GdSb(100)/BaZnF4(010) interface
functional: r2SCAN+rVV10
remark: this method failed a lab check: work of separation
work of separation per unit area: 0.73 J/m2